First-principles data

Task: estimate the PBEsol+D3(BJ) result for a sheet of BiSb3Se3Te3 (Cm) (1 layer) (remark: doubtful: it includes the strain energy of another functional's geometry).
Answer: formation energy -0.1 eV per atom

Q: What does MACE-MPA-0 (machine-learned potential) give for the (001) tetragonal lanthanum niobate surface (5.8-Å-thick slab)?
A: The surface energy is 0.7 J/m².

Task: estimate the PET-MAD-S 1.6 (machine-learned potential) result for the (110) zinc-blende cadmium telluride surface (9.3-Å-thick slab).
Answer: surface energy 0.3 J/m²

Task: estimate the DFT-PBEsol result for orthorhombic SnGeSi₄ (Imm2).
Answer: lowest optical phonon at the zone centre (negative if imaginary) 66.83 cm⁻¹

Q: What does PET-MAD-S 1.6 (machine-learned potential) give for the (110) orthorhombic GaB₂As₃ surface (Cmc2₁) (5.4-Å-thick slab)?
A: The surface energy is 0.9 J/m².

Q: What does hybrid DFT (HSE06) give for the (010) monoclinic ZrSiN₂O surface (Cc) (8.6-Å-thick slab)?
A: The electron affinity is 3.1 eV.

Q: What does PW91 give for the (10-10) trigonal SrCa₂F₆ surface (P-3m1) (6.8-Å-thick slab) (remark: doubtful: it includes the strain energy of another functional's geometry)?
A: The surface energy is 0.8 J/m².

Task: estimate the DFT (r2SCAN) result for the neutral Cr vacancy (V_Cr) in a sheet of GeCrTe₃ (30-atom supercell).
Answer: height between the outermost atoms 3.755 Å, mean outward shift of the defect site's first shell of neighbours 0.195 Å and largest shift of a host atom 0.200 Å

Task: estimate the DFT-PBE result for a N-on-O substitution (N_O) (2-fold site) in trigonal Li₂PbMgP₂O₈ (P-3) (4.17% N-doped).
Answer: net spin moment of the cell 1 μB and largest spin moment on one atom 0.484 μB

Q: What does vdW-DF2 give for the (100) monoclinic Mg₅ZnO₆ surface (C2/m) (6.3-Å-thick slab)?
A: The electron affinity is 2.0 eV.

Task: estimate the rigid-ion Morse (force field) result for orthorhombic Mg₄ZnO₅ (Immm).
Answer: shear modulus (Hill average) 103.1 GPa, Young's modulus (Hill average) 257.9 GPa, Poisson's ratio (Hill average) 0.251, longitudinal speed of sound in a polycrystal 8.516 km/s, transverse speed of sound in a polycrystal 4.913 km/s and elastic Debye temperature 768.6 K

Task: estimate the DFT (r2SCAN) result for the (001) cubic molybdenum dioxide surface (Fd-3m) (4.1-Å-thick slab).
Answer: work function 5.0 eV
In experiments on MoO2 (P21/c), the work function is 5.9 eV (photoemission spectroscopy).

Task: estimate the vdW-DF-C09 result for the (010) orthorhombic HFeSe₂ surface (Pnnm) (5.9-Å-thick slab).
Answer: work function 4.9 eV

Q: What does PBE0+D3(BJ)-ATM give for a N-on-O substitution (N_O) (site 2 of 5) in monoclinic scandia (site fraction 1/18)?
A: The theoretical gap between filled and empty levels is 3.202 eV, the net spin moment of the cell is 1 μB and the largest spin moment on one atom is 0.633 μB.

Q: What does RPBE give for the (100) surface of IrSbS (Pmn21) (9.6 Å film) (remark: doubtful: it includes the strain energy of another functional's geometry)?
A: The surface energy is 1.3 J/m².

Q: What does WC give for ferroelectric lithium niobate?
A: The theoretical band gap is 3.5 eV.
As measured, it has an optical gap of 3.79 eV.

Q: What does DFT-PBEsol give for the (11-20) trigonal Ga₃PAs₂ surface (P3m1) (7.9-Å-thick slab)?
A: The surface energy is 0.7 J/m².

Task: estimate the HSEsol result for a C-on-O substitution (C_O) (site 1 of 3) in orthorhombic BTO (Pmm2) (+1.5% equibiaxial strain parallel to (100), C doping level 16.7%).
Answer: net spin moment of the cell 1.998 μB and largest spin moment on one atom 0.766 μB

Q: What does DFT-PBE give for Ga4PAs2Sb (Cm)?
A: The elastic Debye temperature is 317.8 K.

Q: What does PBEsol+U give for the (001) orthorhombic WTiIr₂O₈ surface (Immm) (9.8-Å-thick slab) (remark: doubtful: it includes the strain energy of another functional's geometry)?
A: The surface energy is 1.0 J/m².

Task: estimate the DFT-PBE result for the (11-20) rhombohedral SnSiGe₂ surface (R3m) (4.1 Å slab, dangling bonds saturated with H) (remark: doubtful: it includes the strain energy of another functional's geometry).
Answer: surface energy relative to the bulk and H2 molecules 0.237 J/m²

Task: estimate the DFT-PBEsol result for the (010) surface of Hf2NbTi2C5 (Imm2) (8.9 Å film) (remark: doubtful).
Answer: density of states within about 0.2 eV of the Fermi level 0.274 states/eV per atom

Q: What does HSE06@PBE give for a two-dimensional crystal of rhombohedral BiSbSeTe₂ (R3m) (1 layer thick) (remark: doubtful)?
A: The ionization potential is 5.3 eV.

Task: estimate the r²SCAN+rVV10 result for a sheet of WMoO6 (Pmn21) (3 layers).
Answer: mean electron effective mass 0.56 electron masses